First-principles data

1. BiZr2F11 (Ibam): DFT (r2SCAN) magnetic moment per atom 0.00 μB per atom